Calculated properties

r²SCAN+rVV10 shifted to the HSE06 gap run on KAu3S2 (P-3m1) finished: refractive index in the long-wavelength limit = 2.59, electronic dielectric constant = 6.73, n at 589 nm = 2.92, long-wavelength refractive-index anisotropy = 0.278, 589 nm birefringence = 0.493, direct-transition absorption onset at α = 1 × 10⁴ cm⁻¹ = 2.60 eV
r²SCAN shifted to the HSE06 gap run on Li2MnTi2S6 (C2/m) finished: refractive index in the long-wavelength limit = 3.29, electronic dielectric constant = 10.8, n at 589 nm = 3.19, long-wavelength refractive-index anisotropy = 1.031, 589 nm birefringence = 0.641, direct-transition absorption onset at α = 1 × 10⁴ cm⁻¹ = 1.08 eV
r²SCAN+rVV10 shifted to the HSE06 gap run on monoclinic KGeBrF₂ (P2₁/m, monoclinic) finished: refractive index in the long-wavelength limit = 1.75, electronic dielectric constant = 3.06, n at 589 nm = 1.80, long-wavelength refractive-index anisotropy = 0.345, 589 nm birefringence = 0.417, reciprocal dispersive power = 19
r²SCAN shifted to the HSE06 gap + SOC run on monoclinic BiI₂Cl (C2/m, monoclinic) finished: refractive index in the long-wavelength limit = 2.51, electronic dielectric constant = 6.31, n at 589 nm = 3.06, long-wavelength refractive-index anisotropy = 0.344, 589 nm birefringence = 0.784, direct-transition absorption onset at α = 1 × 10⁴ cm⁻¹ = 2.13 eV
r²SCAN shifted to the HSE06 gap run on monoclinic GaVO₄ (C2/m, monoclinic) finished: refractive index in the long-wavelength limit = 2.22, electronic dielectric constant = 4.92, n at 589 nm = 2.32, long-wavelength refractive-index anisotropy = 0.147, 589 nm birefringence = 0.170, reciprocal dispersive power = 16
r²SCAN shifted to the HSE06 gap run on monoclinic CdAl₂SiO₆ (C2/c, monoclinic) finished: refractive index in the long-wavelength limit = 1.69, electronic dielectric constant = 2.86, n at 589 nm = 1.71, long-wavelength refractive-index anisotropy = 0.047, 589 nm birefringence = 0.047, reciprocal dispersive power = 54
r²SCAN shifted to the HSE06 gap run on Ca4Ti4GeSi3O20 (P1) finished: refractive index in the long-wavelength limit = 1.95, electronic dielectric constant = 3.81, n at 589 nm = 2.00, long-wavelength refractive-index anisotropy = 0.154, 589 nm birefringence = 0.179, reciprocal dispersive power = 27
r²SCAN+rVV10 shifted to the HSE06 gap run on monoclinic K₃LiNp₂S₆ (C2/m, monoclinic) finished: refractive index in the long-wavelength limit = 2.17, electronic dielectric constant = 4.69, n at 589 nm = 2.30, long-wavelength refractive-index anisotropy = 0.164, 589 nm birefringence = 0.263, direct-transition absorption onset at α = 1 × 10⁴ cm⁻¹ = 2.55 eV
r²SCAN+rVV10 shifted to the HSE06 gap run on Ca(NH3BH3)2(BH4)2 (Aea2) finished: refractive index in the long-wavelength limit = 1.61, electronic dielectric constant = 2.61, n at 589 nm = 1.63, long-wavelength refractive-index anisotropy = 0.028, 589 nm birefringence = 0.030, reciprocal dispersive power = 50
r²SCAN shifted to the HSE06 gap run on tetragonal BeCdSi₂P₄ (I4̄, tetragonal) finished: refractive index in the long-wavelength limit = 3.01, electronic dielectric constant = 9.05, n at 589 nm = 3.32, long-wavelength refractive-index anisotropy = 0.027, 589 nm birefringence = 0.048, direct-transition absorption onset at α = 1 × 10⁴ cm⁻¹ = 2.58 eV
r²SCAN shifted to the HSE06 gap run on orthorhombic GdLuO₃ (Pnma, orthorhombic) finished: refractive index in the long-wavelength limit = 1.98, electronic dielectric constant = 3.93, n at 589 nm = 2.01, long-wavelength refractive-index anisotropy = 0.050, 589 nm birefringence = 0.053, reciprocal dispersive power = 50
r²SCAN shifted to the HSE06 gap run on trigonal Fr₂GeF₆ (P3̄m1, trigonal) finished: refractive index in the long-wavelength limit = 1.52, electronic dielectric constant = 2.30, n at 589 nm = 1.53, long-wavelength refractive-index anisotropy = 0.008, 589 nm birefringence = 0.008, reciprocal dispersive power = 92
r²SCAN+rVV10 shifted to the HSE06 gap run on cubic Fr₂LiSmI₆ (Fm3̄m, cubic) (remark: 4f levels left out) finished: refractive index in the long-wavelength limit = 1.97, electronic dielectric constant = 3.89, n at 589 nm = 2.04, reciprocal dispersive power = 18, direct-transition absorption onset at α = 1 × 10⁴ cm⁻¹ = 4.10 eV, calculated absorption edge offset above Eg = 0.17 eV
r²SCAN shifted to the HSE06 gap run on half-Heusler LiAlSn finished: refractive index in the long-wavelength limit = 4.31, electronic dielectric constant = 18.5, n at 589 nm = 5.46, direct-transition absorption onset at α = 1 × 10⁴ cm⁻¹ = 1.73 eV, calculated absorption edge offset above Eg = 1.27 eV, direct-transition absorption onset at α = 10 × 10⁴ cm⁻¹ = 1.74 eV
r²SCAN+rVV10 shifted to the HSE06 gap run on monoclinic IrHBr₄ (C2/c, monoclinic) finished: refractive index in the long-wavelength limit = 2.11, electronic dielectric constant = 4.45, n at 589 nm = 2.21, long-wavelength refractive-index anisotropy = 0.179, 589 nm birefringence = 0.208, reciprocal dispersive power = 13
r²SCAN+rVV10 shifted to the HSE06 gap run on RbHoSnTe3 (P21/m) finished: refractive index in the long-wavelength limit = 2.89, electronic dielectric constant = 8.37, n at 589 nm = 3.06, long-wavelength refractive-index anisotropy = 0.587, 589 nm birefringence = 0.541, direct-transition absorption onset at α = 1 × 10⁴ cm⁻¹ = 1.45 eV
r²SCAN shifted to the HSE06 gap run on orthorhombic Ho(SO₄)F (Pnma, orthorhombic) finished: refractive index in the long-wavelength limit = 1.63, electronic dielectric constant = 2.65, n at 589 nm = 1.64, long-wavelength refractive-index anisotropy = 0.029, 589 nm birefringence = 0.030, reciprocal dispersive power = 79
r²SCAN+rVV10 shifted to the HSE06 gap run on monoclinic RbZnBrCl₂ (P2₁/m, monoclinic) finished: refractive index in the long-wavelength limit = 1.68, electronic dielectric constant = 2.82, n at 589 nm = 1.70, long-wavelength refractive-index anisotropy = 0.052, 589 nm birefringence = 0.057, reciprocal dispersive power = 40
r²SCAN+U shifted to the HSE06 gap run on triclinic Ca₉Y₃Co₄O₂₄ (P1, triclinic) finished: refractive index in the long-wavelength limit = 2.62, electronic dielectric constant = 6.89, n at 589 nm = 2.88, long-wavelength refractive-index anisotropy = 0.480, 589 nm birefringence = 0.048, direct-transition absorption onset at α = 1 × 10⁴ cm⁻¹ = 1.43 eV
r²SCAN shifted to the HSE06 gap + SOC run on monoclinic PbGaF₅ (C2/c, monoclinic) finished: refractive index in the long-wavelength limit = 1.61, electronic dielectric constant = 2.60, n at 589 nm = 1.64, long-wavelength refractive-index anisotropy = 0.027, 589 nm birefringence = 0.027, reciprocal dispersive power = 42
r²SCAN+rVV10 shifted to the HSE06 gap run on C12H11NO2S2 (P-1) finished: refractive index in the long-wavelength limit = 1.90, electronic dielectric constant = 3.60, n at 589 nm = 1.98, long-wavelength refractive-index anisotropy = 0.577, 589 nm birefringence = 0.700, reciprocal dispersive power = 13
r²SCAN shifted to the HSE06 gap + SOC run on BiInSe (Pnma) finished: refractive index in the long-wavelength limit = 3.85, electronic dielectric constant = 14.8, n at 589 nm = 3.82, long-wavelength refractive-index anisotropy = 0.703, 589 nm birefringence = 0.724, direct-transition absorption onset at α = 1 × 10⁴ cm⁻¹ = 0.71 eV
r²SCAN shifted to the HSE06 gap + SOC run on W3Se4S2 (P-6m2) finished: refractive index in the long-wavelength limit = 3.37, electronic dielectric constant = 11.4, n at 589 nm = 4.06, long-wavelength refractive-index anisotropy = 0.730, 589 nm birefringence = 1.347, direct-transition absorption onset at α = 1 × 10⁴ cm⁻¹ = 1.68 eV
r²SCAN+U shifted to the HSE06 gap run on Cu₂FeO₂(BO₃) ludwigite finished: refractive index in the long-wavelength limit = 2.12, electronic dielectric constant = 4.48, n at 589 nm = 2.21, long-wavelength refractive-index anisotropy = 0.238, 589 nm birefringence = 0.294, reciprocal dispersive power = 14
r²SCAN+U shifted to the HSE06 gap run on rhombohedral Ba₂Ta₃WO₁₂ (R3̄m, rhombohedral) finished: refractive index in the long-wavelength limit = 2.14, electronic dielectric constant = 4.60, n at 589 nm = 2.28, long-wavelength refractive-index anisotropy = 0.021, 589 nm birefringence = 0.066, direct-transition absorption onset at α = 1 × 10⁴ cm⁻¹ = 2.14 eV
r²SCAN+U shifted to the HSE06 gap run on bartelkeite (PbFeGe₃O₇(OH)₂·H₂O) finished: refractive index in the long-wavelength limit = 1.88, electronic dielectric constant = 3.53, n at 589 nm = 1.92, long-wavelength refractive-index anisotropy = 0.027, 589 nm birefringence = 0.034, reciprocal dispersive power = 31
r²SCAN+rVV10 shifted to the HSE06 gap run on trigonal Ag₂PtI₆ (P3̄1m, trigonal) finished: refractive index in the long-wavelength limit = 2.67, electronic dielectric constant = 7.11, n at 589 nm = 2.65, long-wavelength refractive-index anisotropy = 0.172, 589 nm birefringence = 0.499, direct-transition absorption onset at α = 1 × 10⁴ cm⁻¹ = 1.42 eV
r²SCAN+rVV10 shifted to the HSE06 gap run on monoclinic Na₂Pb₃Br₈ (C2/m, monoclinic) finished: refractive index in the long-wavelength limit = 2.04, electronic dielectric constant = 4.17, n at 589 nm = 2.13, long-wavelength refractive-index anisotropy = 0.006, 589 nm birefringence = 0.008, reciprocal dispersive power = 17
r²SCAN shifted to the HSE06 gap run on orthorhombic CaCuAsO₄ (Imma, orthorhombic) finished: refractive index in the long-wavelength limit = 1.93, electronic dielectric constant = 3.71, n at 589 nm = 1.98, long-wavelength refractive-index anisotropy = 0.102, 589 nm birefringence = 0.147, reciprocal dispersive power = 22
r²SCAN shifted to the HSE06 gap run on hexagonal Li₈TiO₆ (P6₃cm, hexagonal) finished: refractive index in the long-wavelength limit = 1.70, electronic dielectric constant = 2.90, n at 589 nm = 1.73, long-wavelength refractive-index anisotropy = 0.004, 589 nm birefringence = 0.004, reciprocal dispersive power = 43
r²SCAN shifted to the HSE06 gap run on hexagonal K₄P₂O₇ (P6₃/mmc, hexagonal) finished: refractive index in the long-wavelength limit = 1.50, electronic dielectric constant = 2.25, n at 589 nm = 1.51, long-wavelength refractive-index anisotropy = 0.002, 589 nm birefringence = 0.002, reciprocal dispersive power = 74; vs experimental value: K4P2O7 (phase not stated): refractive index 1.495 (at 589 nm, in the basal plane)
r²SCAN+U shifted to the HSE06 gap run on cubic Mn₂Sb₂O₇ (Fd3̄m, cubic) finished: refractive index in the long-wavelength limit = 1.95, electronic dielectric constant = 3.78, n at 589 nm = 2.00, direct-transition absorption onset at α = 1 × 10⁴ cm⁻¹ = 3.00 eV, calculated absorption edge offset above Eg = 1.32 eV, direct-transition absorption onset at α = 10 × 10⁴ cm⁻¹ = 5.29 eV